Computed values

Q: What does r2SCAN+rVV10 + transition-state theory with a kT/h prefactor give for a Si dangling bond (backed by three Si, a centre of the Pb family) near the interface of structural model 2 of the Si(001)/SiO2 interface (1.2 Å into the Si from interface 2, total charge 0, reaction: Si-H + NH3 → Si-NH2 + H2) (remark: one path at one site in one model; the bonds that change differ from those named; the products have a lower arrangement; not checked against measurements)?
A: The log10 kr (s⁻¹, ZPE-corrected, T = 125 °C) is 6.0 and the log10 kr (s⁻¹, ZPE-corrected, T = 400 °C) is 9.1.

Q: What does r2SCAN+rVV10 + transition-state theory with a kT/h prefactor give for an O vacancy near the interface of amorphous La2O3 on amorphous SiO2 (1.2 Å into the amorphous SiO2 from interface 1, total charge 0, reaction: Si-Si + HF → Si-F + H-Si) (remark: one path at one site in one model; may include a change elsewhere in the stack; the products have a lower arrangement; not checked against measurements)?
A: The log10 kr (s⁻¹, ZPE-corrected, T = 125 °C) is -19.9 and the log10 kr (s⁻¹, ZPE-corrected, T = 400 °C) is -6.3.

Task: estimate the r2SCAN + transition-state theory with a kT/h prefactor result for a Si dangling bond (backed by two Si and one Ge, a centre of the Pb family) near the interface of SiO2 on Si0.75Ge0.25(001) strained to Si (0.9 Å into the Si0.75Ge0.25 from interface 1, total charge 0, reaction: Si-H + H2S → Si-SH + H2) (remark: one path at one site in one model; the products have a lower arrangement; not checked against measurements).
Answer: log10 kr (s⁻¹, ZPE-corrected, T = 125 °C) 0.5 and log10 kr (s⁻¹, ZPE-corrected, T = 400 °C) 5.8

Q: What does HSE06 + transition-state theory with a kT/h prefactor give for an O vacancy near the interface of HfO2 on GaN(0001) (0.8 Å into the amorphous HfO2 from interface 1, the Ga face, (0001), of GaN against HfO2, total charge +1, reaction: H in the O vacancy → the vacancy + H on a nearby anion) (remark: one path at one site in one model; the products have a lower arrangement; not checked against measurements)?
A: The log10 kr (s⁻¹, ZPE-corrected, T = 125 °C) is 5.9 and the log10 kr (s⁻¹, ZPE-corrected, T = 400 °C) is 9.0.

Task: estimate the LC-ωPBE + transition-state theory with a kT/h prefactor result for a Ge_2Si≡Ge• centre near the interface of SiO2 on relaxed Si0.25Ge0.75(001) (0.5 Å into the Si0.25Ge0.75 from interface 2, total charge 0, reaction: Ge• + NH3 → Ge-NH2 + H) (remark: one path at one site in one model; the bonds that change differ from those named; the released atom ends up bonded, not free; an end point may not be fully relaxed; not checked against measurements).
Answer: log10 kr (s⁻¹, ZPE-corrected, T = 125 °C) 4.6 and log10 kr (s⁻¹, ZPE-corrected, T = 400 °C) 8.2

Task: estimate the r2SCAN+rVV10 + transition-state theory with a kT/h prefactor result for the oxygen monovacancy in the near-interface region of nitrogen-incorporated SiO2 on the 4H-SiC polar faces (0.4 Å into the amorphous SiO2 from interface 1, the Si face, (0001), of 4H-SiC against nitrided SiO2, total charge 0, reaction: Si-Si + NH3 → Si-NH2 + H-Si) (remark: one path at one site in one model; an end point may not be fully relaxed; may include a change elsewhere in the stack; not checked against measurements).
Answer: log10 kr (s⁻¹, ZPE-corrected, T = 125 °C) -4.2 and log10 kr (s⁻¹, ZPE-corrected, T = 400 °C) 3.0

Task: estimate the HSE06 + transition-state theory with a kT/h prefactor result for the arsenic dangling bond backed by two gallium atoms in the vicinity of the interface of Al2O3 with arsenic-terminated GaAs(001) (0.7 Å into the GaAs from interface 1, the upper As-terminated (001) face of GaAs against Al2O3, total charge +1, reaction: As-H → bare As + H in a nearby bond) (remark: one path at one site in one model; a route with other bond changes is lower; the bonds that change differ from those named; not checked against measurements).
Answer: log10 kr (s⁻¹, ZPE-corrected, T = 125 °C) 5.5 and log10 kr (s⁻¹, ZPE-corrected, T = 400 °C) 8.7

Q: What does HSE06+D3(BJ) + transition-state theory with a kT/h prefactor give for a regular Al-O bond near the interface of amorphous Al2O3 on monolayer WSe2 (1.8 Å into the amorphous Al2O3 from interface 1, total charge 0, reaction: among the atoms of Al-O + H2, a step that breaks Al-O and H-H and forms Al-H, Al-O and O-H) (remark: one path at one site in one model; a more direct path may be much lower; an end point may not be fully relaxed; the path dips below its end; not checked against measurements)?
A: The log10 kr (s⁻¹, ZPE-corrected, T = 125 °C) is 2.2 and the log10 kr (s⁻¹, ZPE-corrected, T = 400 °C) is 6.8.

Task: estimate the r2SCAN + transition-state theory with a kT/h prefactor result for O-vacancy defect near the interface of an amorphous HfO2 film on amorphous SiO2 (1.4 Å into the amorphous SiO2 from interface 2, total charge +1, reaction: H in the O vacancy → the vacancy + H on a nearby anion) (remark: one path at one site in one model; an end point may not be fully relaxed; may include a change elsewhere in the stack; more than one step, with one saddle converged; not checked against measurements).
Answer: log10 kr (s⁻¹, ZPE-corrected, T = 125 °C) -11.0 and log10 kr (s⁻¹, ZPE-corrected, T = 400 °C) -1.0

Task: estimate the r2SCAN+rVV10 + transition-state theory with a kT/h prefactor result for a Ga dangling bond (backed by two As and one O) near the interface of Al2O3 on cation-terminated In0.5Ga0.5As(001) (0.5 Å into the In0.5Ga0.5As from interface 1, the upper cation-terminated (001) face of In0.5Ga0.5As against Al2O3, total charge 0, reaction: Ga-H + H2O → Ga-OH + H2) (remark: one path at one site in one model; the products have a lower arrangement; not checked against measurements).
Answer: log10 kr (s⁻¹, ZPE-corrected, T = 125 °C) -2.5 and log10 kr (s⁻¹, ZPE-corrected, T = 400 °C) 4.0

Q: What does r2SCAN + transition-state theory with a kT/h prefactor give for O-vacancy defect near the interface of an amorphous Al2O3 film on amorphous SiO2 (0.9 Å into the amorphous SiO2 from interface 1, total charge 0, reaction: Si-Si + a free H atom → Si• + H-Si, or a bridge of H) (remark: one path at one site in one model; not checked against measurements)?
A: The log10 kr (s⁻¹, ZPE-corrected, T = 125 °C) is 10.4 and the log10 kr (s⁻¹, ZPE-corrected, T = 400 °C) is 11.6.

Task: estimate the HSE06 + transition-state theory with a kT/h prefactor result for a threefold-coordinated Si atom (two Si neighbors, one O neighbor, one dangling bond) near the substrate interface in Si(001)/SiO2/HfO2 model 2 (0.5 Å into the Si from interface 1, the upper (001) face of Si against SiO2, total charge -1, reaction: Si-H + H in a bond of the channel → bare Si + H2) (remark: one path at one site in one model; the bonds that change differ from those named; an end point may not be fully relaxed; the products have a lower arrangement; this method missed its lab check).
Answer: log10 kr (s⁻¹, ZPE-corrected, T = 125 °C) 0.8 and log10 kr (s⁻¹, ZPE-corrected, T = 400 °C) 6.0

Task: estimate the HISS + transition-state theory with a kT/h prefactor result for an O vacancy near the interface of SiO2 on Si0.5Ge0.5(001) strained to Si (0.9 Å into the Si0.5Ge0.5 from interface 1, total charge 0, reaction: Si-Si + H2O → Si-OH + H-Si) (remark: one path at one site in one model; the bonds that change differ from those named; not checked against measurements).
Answer: log10 kr (s⁻¹, ZPE-corrected, T = 125 °C) -8.5 and log10 kr (s⁻¹, ZPE-corrected, T = 400 °C) 0.5

Task: estimate the r2SCAN + transition-state theory with a kT/h prefactor result for a host N atom near the interface of Si3N4 on Si(001) (0.1 Å into the Si from interface 1, total charge +1, reaction: H in a bond of the channel → H on the interface's N) (remark: one path at one site in one model; the products have a lower arrangement; not checked against measurements).
Answer: log10 kr (s⁻¹, ZPE-corrected, T = 125 °C) 0.6 and log10 kr (s⁻¹, ZPE-corrected, T = 400 °C) 5.9

Q: What does HSE06 + transition-state theory with a kT/h prefactor give for DB_In (back bonds to 2 P + 1 O) near the Al2O3/InP interface on the In-terminated (001) face of InP (0.4 Å into the InP from interface 2, the lower cation-terminated (001) face of InP against Al2O3, total charge 0, reaction: In• + NH3 → In-NH2 + H) (remark: one path at one site in one model; the released atom ends up bonded, not free; not checked against measurements)?
A: The log10 kr (s⁻¹, ZPE-corrected, T = 125 °C) is 3.1 and the log10 kr (s⁻¹, ZPE-corrected, T = 400 °C) is 7.3.